{"formula": "Ge3 Pb1 Si2", "sg": "No. 44", "case": "using the SnSi2Ge3 cell parameters", "xc": "LDA", "density of states within about 0.2 eV of the Fermi level [states/eV per atom]": 0.065}
{"formula": "Zr2AuAg", "sg": "Cmmm", "case": "on the lattice of Zr2AuZn", "xc": "HSE03", "density of states within about 0.2 eV of the Fermi level [states/eV per atom]": 0.783, "mean Fermi velocity [10⁵ m/s]": 5.935}